Simulation summary

Crystal	Space group	System	Theory	Remark	Result
In2Te5(I)	Cc	-	rVV10	-	mean electron effective mass 0.15 electron masses
Li2H4O2BrI	Pmm2	-1% [001] uniaxial strain	PBEsol	without LO-TO splitting	highest zone-center phonon frequency 3344 cm⁻¹
Pb3SnTe4	R-3m	-	TPSSh	-	computed smallest direct gap 0.968 eV
SrCa2O3	P-3m1	-	LDA	-	computed band gap 3.2 eV